{"formula": "Sn₄Co₆Pd", "sg": "#156", "xc": "PET-OMat-S (machine-learned potential)", "volume [Å³ per atom]": 15.5}
{"formula": "CoCa₈", "sg": "#225", "case": "uniaxial [110] strain of -1.5%", "xc": "r2SCAN", "remark": "doubtful", "density of states within about 0.2 eV of the Fermi level [states/eV per atom]": 0.756}
{"formula": "Pd₂MgO₃", "sg": "#12", "xc": "r2SCAN", "density of states within about 0.4 eV of the Fermi level [states/eV per atom]": 0.300}
{"formula": "ordered CdBeS₀.₅Se₁.₅", "sg": "#156", "xc": "r2SCAN0", "theoretical smallest direct gap [eV]": 3.145}
{"formula": "Pd₅La", "sg": "#216", "xc": "r2SCAN", "bulk modulus [GPa]": 134}
{"formula": "ordered Si₀.₅Ge₀.₃₇₅Sn₀.₁₂₅", "sg": "#25", "case": "under biaxial strain of +4.5% in the (010) plane", "xc": "B3LYP", "remark": "doubtful", "theoretical smallest direct gap [eV]": 1.158}
{"formula": "Y₄In₃BN₈", "sg": "#156", "case": "pressurized to 10 GPa", "xc": "HSE06", "change in volume [%]": -6.531}
{"formula": "NiO", "sg": "R-3m", "case": "+1.5% uniaxial strain along [1-100]", "xc": "HSE06", "remark": "doubtful", "hole mass (harmonic mean over directions) [m_e]": 0.892, "lab value": "unstrained NiO (rocksalt, Fm-3m): hole mass 6 m_e"}